compound, space group, system, functional, remark, result
amorphous Ga-Zn oxide (Ga:Zn = 1:1), -, "Zn atom (bonded to 4 O; 3.11 Å from the defect) at an O vacancy with one H 3.9 Å away (charge -1; as H on metal; the missing O was bonded to 3 Ga; the metals nearest to the vacant site are Ga at 1.3 Å, Ga at 1.5 Å, Zn at 1.8 Å, Zn at 3.2 Å and Zn at 3.3 Å)", HSE06 on r²SCAN geometries, such values missed their lab check; a learned potential made the glass; metals trap two of the electrons, C_Q(⁶⁷Zn) 20.8 MHz
monoclinic ZrO2, "P2_1/c, no. 14", "niobium–lanthanum complex (Nb_Zr–La_Zr), charge 0, atom: O with 1 Nb at 1.88 Å, 1 Zr at 2.20 Å and 1 La at 2.32 Å, 1.9 Å from the defect", PBEsol ΔSCF on r²SCAN geometries, such values missed their lab check, ΔEB(O 1s) relative to the same site in the perfect lattice 0.15 eV; O 1s binding energy minus its site-averaged value in the defect-free lattice -0.07 eV
amorphous indium gallium zinc oxide with an atomic ratio of In:Ga:Zn = 3:2:1, -, "In atom (bonded to 6 O; 1.88 Å from the defect) at an O vacancy (charge +2; the missing O was bonded to 1 In and 2 Ga; nearest metals In at 1.9 Å, Ga at 2.2 Å, Ga at 2.7 Å, Ga at 3.4 Å and Ga at 3.5 Å)", HSE06 on r²SCAN geometries, "such values missed their lab check, which had only other elements; a learned potential made the glass; includes a lasting rearrangement of the glass", ¹¹⁵In quadrupole coupling C_Q (eQV_zz/h) 197 MHz
baddeleyite-type HfO2, -, "tungsten–lanthanum complex (W_Hf–La_Hf), charge +2, spin 1/2, about C1 symmetry, nucleus: O with 2 Hf at 2.04 to 2.08 Å, 1 O at 2.09 Å and 1 La at 2.36 Å, 2.09 Å from the atom with the most spin", hybrid DFT (HSE06), -, ¹⁷O Fermi contact term -59.5 MHz; uniaxial hyperfine constant b of the oxygen-17 nucleus (A∥ = a + 2b) -73.9 MHz; electric quadrupole interaction constant eQV_zz/h of O-17 -7.11 MHz; asymmetry parameter η 0.34; atomic spin population (Voronoi partitioning) 0.442 electrons; s-orbital spin population in the atom's PAW sphere 0.010 electrons
SiO2 layer on the 4H-SiC(1-100) surface, -, C atom (bonded to 4 Si at 1.86 to 1.90 Å; 2.3 Å from the defect's centre; 3.7 Å into the 4H-SiC from the interface) at interstitial H (charge -1; 5.5 Å into the 4H-SiC from the interface) in a stack, HSE06 ΔSCF, atoms' shifts narrowly missed their lab check; one small model of the interface, C 1s BE shift (reference: mean peak position inside defect-free 4H-SiC) -0.66 eV
gaseous SnOI2, -, name: diiodooxotin, binary-encounter-Bethe (BEB) theory on Hartree-Fock orbitals with an ωB97M-V threshold, not checked against measurements, ionization rate constant Kiz for Maxwellian electrons at Te = 2 eV 4.9e-16 m³/s
V_W in the near-interface region of amorphous Al2O3 on a WSe2 monolayer, -, "interface 2, 3.2 Å into the single-layer WSe2, bonded to 6 Se", r²SCAN+rVV10, one site in one model; includes a wider rearrangement of the stack; the carrier is trapped on other atoms nearby; not converged with the cell's size; a broken-symmetry spin state; the same calculation in HSE06 missed its lab check, trap level Et(-1/-3) measured from EV of the WSe2 monolayer 0.95 eV
SnF4(001), -, "ligand transfer F* + BCl3 → Cl* + BFCl2, which hands Cl to a top Sn atom (originally bonded to 6 F; already with 1 Cl in place of as many F), 1.65 nm² cell", r²SCAN+rVV10, the product has a lower form, ΔZPE of reaction (separated reactants → separated products) 0.02 eV
cubic AlSc, "Pm-3m, no. 221", "isolated [110] nanowire with a diameter of 1.01 nm, made, 20 atoms/cell, cell formula Al10Sc10", RPBE on rescaled r²SCAN geometries, -, largest local magnetic moment on any atom 0.50 Bohr magnetons; minimum atomic magnetic moment m_min (negative when opposite to the largest moment) -0.01 Bohr magnetons; signed sum of atomic magnetic moments in the 20-atom cell 2.06 Bohr magnetons
"hafnium-doped α-Ga2O3, R-3c, with Hf substituting for 1.56% of the Ga atoms (6.5×10²⁰ /cm³)", -, "regularly spaced neutral dopants, constrained to the pristine r2SCAN cell, no SO coupling", TASK on r²SCAN geometries, not checked against measurements, average energy above the valence band maximum of the Hf d level in the conduction band 6.92 eV; E_bottom(Hf d level in CB) − EV 6.78 eV; upper limit of the conduction-band Hf d level above the valence band maximum (VBM) 7.08 eV; electron occupancy of the resonant Hf d level in the CB 0.0 %; Hf-projected weight of the Hf d resonance in the conduction band 58 %
K-doped antipolar orthorhombic Pbca ZrO2 with 6.25% K on the cation sites and 4.69% charge-compensating O vacancies on the O sites, -, "σ = 0, single SQS configuration, Zr30K2O61", DFT (r2SCAN), not checked against measurements, shortest lattice parameter of the pseudocubic cell 5.040 Å; intermediate axis length of the pseudocubic unit cell 5.165 Å; largest of the three pseudocubic cell lengths 5.286 Å
"4H-SiC(0001) terminated by one H per top-layer Si atom, after adsorption of 12.2 H nm⁻²", -, surface area of 0.98 nm² per cell, r²SCAN+rVV10, "a rebuilt layer, which a real surface needn't reach; from a provisional projection; on the hexagonally stacked one of this polytype's two terraces", "mean ICOHP of the intact C–Si back bonds after modification, for surface C bonded to 1 added H -7.25 eV"